Calculations on C7H5NO5Pb in P21/c with r2SCAN+rVV10 yield a mean net atomic charge of N from Bader analysis of -1.34 e, a mean net atomic charge of H from Bader analysis of 0.33 e, a mean net atomic charge of Pb from Bader analysis of 1.50 e, a mean net atomic charge of C from Bader analysis of 0.65 e and a mean net atomic charge of O from Bader analysis of -1.27 e.

With r²SCAN, we obtain for YIr2Al2 in I4/mmm a mean net atomic charge of Y from Bader analysis of 1.84 e, a mean net atomic charge of Ir from Bader analysis of -2.94 e and a mean net atomic charge of Al from Bader analysis of 2.02 e.

With r²SCAN, we obtain for RaHfSi3O9 in P-6c2 a mean net atomic charge of Ra from Bader analysis of 1.74 e, a mean net atomic charge of Hf from Bader analysis of 2.81 e, a mean net atomic charge of Si from Bader analysis of 3.33 e and a mean net atomic charge of O from Bader analysis of -1.62 e.

Calculations on Pd4Au4In in I4/mmm with r²SCAN yield a mean net atomic charge of Pd from Bader analysis of -0.08 e, a mean net atomic charge of Au from Bader analysis of -0.16 e and a mean net atomic charge of In from Bader analysis of 0.96 e.

With r²SCAN, we obtain for PtCu6Zn2 in C2/m a mean net atomic charge of Pt from Bader analysis of -0.86 e, a mean net atomic charge of Cu from Bader analysis of 0.02 e and a mean net atomic charge of Zn from Bader analysis of 0.38 e.

With r²SCAN, we obtain for Li4RuO5 in C2/c a mean net atomic charge of Li from Bader analysis of 0.90 e, a mean net atomic charge of Ru from Bader analysis of 2.18 e and a mean net atomic charge of O from Bader analysis of -1.15 e.

Calculations on ordered YGa0.5Al0.5 in P21/m with r²SCAN yield a mean net atomic charge of Y from Bader analysis of 1.54 e, a mean net atomic charge of Ga from Bader analysis of -2.20 e and a mean net atomic charge of Al from Bader analysis of -0.87 e.

Calculations on Ti4WRh3 in P4/mmm with r²SCAN yield a mean net atomic charge of Ti from Bader analysis of 1.38 e, a mean net atomic charge of W from Bader analysis of -1.22 e and a mean net atomic charge of Rh from Bader analysis of -1.43 e.